First-principles data

At the r²SCAN+rVV10 and r²SCAN level, Sr2InSbSe5 in Cmc21, no. 36 shows a total intensity of the IR-active modes of 2684 km/mol and a highest polar longitudinal optical phonon frequency of 248 cm-1.